rev-vdW-DF2 gives SiH<sub>3</sub> on Si-terminated t-MoSi<sub>2</sub>(112) (1.24 nm² cell) (remark: not checked against measurements) an adlayer formation energy per adsorbate at 7.3/nm², with gaseous SiH<sub>4</sub> and H<sub>2</sub> as reference states of -0.43 eV and an adlayer formation energy per adsorbate at 9.7/nm², with gaseous SiH<sub>4</sub> and H<sub>2</sub> as reference states of -0.18 eV.
RPBE//rev-vdW-DF2 gives HCOO* on Ru(10-15) (1.35 nm² cell) (remark: lies above a mixture of thinner and denser layers in rev-vdW-DF2) a mean energy of formation per adspecies at a surface density of 8.1 nm⁻², relative to H<sub>2</sub>O(g), CH<sub>4</sub>(g) and H<sub>2</sub>(g) of 1.99 eV.
optB88-vdW//rev-vdW-DF2 predicts that acac-covered Rh(211) (1.78 nm² cell, acac: acetylacetonate) (remark: not checked against measurements) has a mean energy of formation per adspecies at a surface density of 3.9 nm⁻², relative to CH<sub>4</sub>(g), H<sub>2</sub>O(g) and H<sub>2</sub>(g) of 4.36 eV.
optB88-vdW//rev-vdW-DF2 predicts that the CH<sub>3</sub>C adsorbate layer on the mixed Si–Ti termination of C54 TiSi<sub>2</sub>(131) (axis convention a < b < c) (1.11 nm² cell) (remark: not checked against measurements; a forced packing, past saturation) has an adlayer formation energy per adsorbate at 10.9/nm², with gaseous CH<sub>4</sub> and H<sub>2</sub> as reference states of 2.28 eV.
rev-vdW-DF2 predicts that an adlayer of CH3O on Mo(321) (1.11 nm² cell) (remark: the surface itself rearranges; a forced packing, past saturation) has a mean energy of formation per adspecies at a surface density of 16.2 nm⁻², relative to CH<sub>4</sub>(g), H<sub>2</sub>O(g) and H<sub>2</sub>(g) of 1.03 eV.